DFT results

* spinel ZFO (space group Fd-3m), temperature: 300: Boltzmann equation in r2SCAN (remark: without scattering by spins) directionally averaged lattice thermal conductivity κL at 300 K from the r2SCAN phonon BTE 15.03 W m⁻¹ K⁻¹, 300 K lattice thermal conductivity (LTC) in the lowest-κ direction from r2SCAN Boltzmann transport calculations 15.03 W m⁻¹ K⁻¹, ratio of maximum to minimum directional lattice thermal conductivity at 300 K from the Boltzmann transport equation with the r2SCAN functional 1.00 [experiment: thermal conductivity 0.0406 W/(cm K) (ceramic, 293 K, sintered at 1300 C)]
* Sr4PdCu3 (space group P-6m2): r²SCAN cell volume per atom 31.8 Å^3/atom
* LaPtGa3 (space group I4mm): the Boltzmann equation for a metal (on r2SCAN's electron-phonon coupling, with PBEsol's spin-orbit correction) electron mean free path at 300 K 6.2 nm, resistivity due to electron-phonon scattering at 300 K 28.37 μΩ cm, r2SCAN square-wire resistivity ρ (w = 8 nm, T = 300 K, any SOC correction included) 43.0 μΩ cm, Drude relaxation time at 300 K (r2SCAN, with any spin-orbit correction) 8.4 fs, resistivity anisotropy ρ_max/ρ_min (r2SCAN, with any spin-orbit correction) 1.38, lowest principal value of ρe-ph at 300 K from r2SCAN with any correction for spin-orbit interaction 25.75 μΩ cm
* (33-1) Hg2CdS3 surface (space group Cc): r²SCAN E_surf 0.32 J m⁻²